First-principles data

When Al5PSb4 (space group I-4) is calculated with DFT-PBEsol, the calculated E_gap is 1.11 eV. We ran SevenNet-0 (machine-learned potential) on Lu3O (space group P6_3/mcm) and found that its E_f is -1.60 eV atom⁻¹. When MgNi6Ga (space group P4/mmm) is calculated with MACE-MPA-0 (machine-learned potential), the GH is 65.70 GPa, the Young's modulus (Voigt–Reuss–Hill average) is 170.7 GPa, the elastic stiffness constant C11 is 191.7 GPa, the elastic stiffness constant C12 is 114.5 GPa, the elastic stiffness constant C13 is 119.8 GPa and the elastic stiffness constant C33 is 183.2 GPa. When C10H8Br2Cl2N2Pd (space group P-1) (P = 2 GPa) is calculated with r2SCAN+D3(BJ) (remark: doubtful), the me* is 6.62 m_e. When In3Ag2Co2Sb3 (space group P3m1) is calculated with optPBE-vdW, the E_f is 0.04 eV atom⁻¹. When Ta4V5 (space group P-3m1) is calculated with HSE12s (remark: doubtful: it relaxed to a cell whose proportions differ from the given one's by over 8%), the average volume per atom is 15.4 Å³/atom. When Ag2GaBSe4 (space group Ama2) is calculated with DFT-PBEsol, the cell parameter a is 8.084 Å, the cell length b is 8.155 Å, the unit cell dimension c is 10.57 Å, the calculated density is 5.835 g/cm³ and the mean nearest-neighbour distance is 2.239 Å. We ran DFT-r2SCAN on Zr2Mn (space group I4/mmm) and found that its calculated density is 7.149 g/cm³, its mean nearest-neighbour distance is 2.748 Å, its cell parameter a is 3.223 Å, its unit cell dimension c is 10.62 Å and its ⟨dNN⟩ (Zr site, 14-fold coordination) is 3.107 Å. When CaSO4 (space group I4_1/a) (cell parameters taken from CaSeO4) is calculated with DFT-PBEsol, the lowest optical phonon frequency at Γ (imaginary shown as negative) is 111.0 cm^-1, the average ε∞ is 2.919, the direction-averaged n(0) is 1.708 and the optical birefringence (extraordinary minus ordinary) is -0.016. Measurements on unstrained CaSO4 (anhydrite, Cmcm) find an electronic permittivity of 2.5 (polycrystal, at optical frequencies), a refractive index of 1.58 (at 589 nm, single value) and a size of the birefringence of 0.044 (single crystal, average value for the natural mineral). We ran SevenNet-0 (machine-learned potential) on Rb5CuO2Te (space group P4/mmm) and found that its E_f is -1.08 eV atom⁻¹. When NiAs-type BaO (space group P63/mmc) (-0.8% biaxial strain in the (11-20) plane) is calculated with DFT (LDA), the calculated Eg (direct) is 2.409 eV. In experiments on unstrained BaO (NaCl type, Fm-3m), the smallest direct gap is 3.98 eV (single crystal, 2 K, direct gap at X point). We ran DFT-HSE06 on CrBiTe2 (space group R-3m) and found that its net spin moment is 0.00 Bohr magnetons per atom. We ran DFT-r2SCAN on Zr4B3C (space group Pm-3m) and found that its E_f is -0.58 eV atom⁻¹. When Mn4CoAl5 (space group P4/mmm) is calculated with vdW-DF-C09, the net spin moment is 0.88 Bohr magnetons per atom. We ran DFT-HSE06 on RaCrS2 (space group P4/nmm) (AFM, alternating (100) planes) and found that its calculated E_gap is 1.79 eV. We ran SevenNet-0 (machine-learned potential) on TiPdAu6 (space group C2/m) (under uniaxial strain of +2% in the [100] direction) and found that its E(ε) − E(0) is 0.957 meV atom⁻¹ and its longitudinal stress in uniaxial tension (+) or compression (−) is 0.873 GPa. When CsKNa2Mg4P4 (space group I4mm) is calculated with TASK, the me* is 0.51 m_e. When NbCd3 (space group Pm-3m) is calculated with MACE-MPA-0 (machine-learned potential), the E_f is 0.15 eV atom⁻¹. We ran HISS on ordered Cu2Al0.5In0.5S3 (space group Cm) and found that its average volume per atom is 19.0 Å³/atom. We ran DFT (LDA) on BeCu2GeS4 (space group I-4) (remark: doubtful) and found that its me* is 0.20 m_e. When Ta2Nb7 (space group C2/m) (P = 2 GPa) is calculated with DFT-r2SCAN, the calculated E_gap is 0.00 eV. When In2PdAu3Sn3 (space group P3m1) is calculated with rev-vdW-DF2 (remark: doubtful: it includes the strain energy of another functional's geometry), the E_f is -0.12 eV atom⁻¹. When Ba2Nb3O8 (space group C2/m) (cell parameters taken from Ba2Ir3O8) is calculated with DFT-r2SCAN, the mean nearest-neighbour distance is 2.112 Å and the ⟨dNN⟩ (Nb site, 6-fold coordination) is 2.073 Å. When TiMn2Cd (space group P4/mmm) is calculated with WC (remark: doubtful), the density of states within about 0.2 eV of the Fermi energy is 0.788 states/eV per atom, the average electron speed at the Fermi level is 2.277 10⁵ m/s, the spin polarization near EF is -80.13 % and the largest single-site spin moment (m_max) is 2.390 μB.